Computed values

Calculations on MgPbSSe in P-6m2 (-0.8% equibiaxial strain in (0001)) with PBEsol yield a lattice strain Δd/d<sub>0</sub> of the (0001) planes of 0.485 %.
With r²SCAN, we obtain for Ta<sub>2</sub>Nb<sub>2</sub>VN<sub>5</sub> in P-6m2 (-1.5% equibiaxial strain in (0001)) a lattice strain Δd/d<sub>0</sub> of the (0001) planes of 0.527 %.
Calculations on HgZn<sub>3</sub>S<sub>3</sub>Te in R3m (-0.8% equibiaxial strain in (0001)) with r²SCAN yield a lattice strain Δd/d<sub>0</sub> of the (0001) planes of 0.495 %.
Calculations on Pd<sub>2</sub>Zn<sub>3</sub> in P-3m1 (+3% equibiaxial strain in (0001)) with r²SCAN yield a lattice strain Δd/d<sub>0</sub> of the (0001) planes of -1.832 %.
Calculations on Hf<sub>2</sub>ZrSe<sub>4</sub>Te<sub>2</sub> in P-3m1 (+1% equibiaxial strain in (0001)) with r2SCAN+D3(BJ) yield a lattice strain Δd/d<sub>0</sub> of the (0001) planes of -0.539 %.
Calculations on Nb2SSeTe2 in No. 156 (+1% biaxial strain in the (0001) plane) with r2SCAN+rVV10 yield a lattice strain Δd/d<sub>0</sub> of the (0001) planes of -0.431 %.
With r²SCAN, we obtain for Ni<sub>2</sub>PdSn<sub>2</sub> in P3m1 (+1.5% equibiaxial strain in (0001)) a lattice strain Δd/d<sub>0</sub> of the (0001) planes of -0.831 %.
Calculations on Ba<sub>2</sub>PdNiSb<sub>2</sub> in P-6m2 (-1.2% equibiaxial strain in (0001)) with PBEsol yield a lattice strain Δd/d<sub>0</sub> of the (0001) planes of 0.963 %.
Calculations on Y2Ga2Se in R-3m (+1.5% biaxial strain in the (0001) plane) with r²SCAN yield a lattice strain Δd/d<sub>0</sub> of the (0001) planes of -1.094 %.
Calculations on CaY<sub>3</sub>Al<sub>8</sub> in R3m (-1% equibiaxial strain in (0001)) with r²SCAN yield a lattice strain Δd/d<sub>0</sub> of the (0001) planes of 0.582 %.
Calculations on MoP in P6<sub>3</sub>/mmc (-1% equibiaxial strain in (0001)) with r²SCAN yield a lattice strain Δd/d<sub>0</sub> of the (0001) planes of 0.695 %.
Calculations on CoAg in R-3m (+1.6% equibiaxial strain in (0001)) with PBEsol yield a lattice strain Δd/d<sub>0</sub> of the (0001) planes of -1.194 %.
With r²SCAN, we obtain for ZnMn<sub>2</sub>CrO<sub>6</sub> in R3 (-0.75% equibiaxial strain in (0001)) a lattice strain Δd/d<sub>0</sub> of the (0001) planes of 0.757 %.
Calculations on TlNO<sub>2</sub> in P3<sub>1</sub>21 (+2.4% equibiaxial strain in (0001)) with HSE06 yield a lattice strain Δd/d<sub>0</sub> of the (0001) planes of -1.867 %.
Calculations on Ge4Si5C3 in P3m1 (+1.6% biaxial strain in the (0001) plane) with r²SCAN yield a lattice strain Δd/d<sub>0</sub> of the (0001) planes of -0.553 %.
With PBEsol, we obtain for Ir2Co5 in R-3m (+0.75% biaxial strain in the (0001) plane) a lattice strain Δd/d<sub>0</sub> of the (0001) planes of -0.418 %.